DFT results

[DFT-r2SCAN] ScSiSb (P4/nmm): net magnetization = 0.0 μ_B/atom
[DFT-r2SCAN] Au12Ag2Cu19Pd3 (C2/m, No. 12): net magnetization = 0.0 μ_B/atom
[DFT-PBEsol] Al3NiHf2 (R-3m, No. 166): net magnetization = 0.0 μ_B/atom
[DFT-r2SCAN] TiCoSb (P-62m): net magnetization = 0.0 μ_B/atom
[DFT-r2SCAN] Lu2Hf2WSi4 (Pnma): net magnetization = 0.0 μ_B/atom
[DFT-r2SCAN] ZrO (C2/m, No. 12): net magnetization = 0.0 μ_B/atom
[DFT-r2SCAN] Nb2TaO6 (P-421m, No. 113) (remark: the magnetic order is undecided): net magnetization = 0.0 μ_B/atom
[DFT-r2SCAN] Sn2Lu2O7 (Fd-3m, No. 227): net magnetization = 0.0 μ_B/atom